Simulation summary

| Crystal | Space group | Case | Method | Result |
|---|---|---|---|---|
| Li2Co3TaO8 | R-3m | - | MACE-MPA-0 (machine-learned potential) | c44 37.53 GPa |
| Si2Sn | P3m1 | in the GeSi2 lattice | PBE | average nearest-neighbour interatomic distance 2.363 Å; mean distance d_avg of the 4 nearest atoms from the Sn site 2.452 Å |
| PdAg3 | I4/mmm | +1.5% uniaxial strain along [001] | EAM (force field) | cell volume per atom 16.4 Å^3/atom |
| YGa3 | Pm-3m | on the lattice of YAl3 | PET-OMat-S (machine-learned potential) | longitudinal wave velocity of the polycrystalline aggregate 4.171 km/s; polycrystalline shear wave velocity 2.333 km/s; ΘD (elastic) 287.8 K |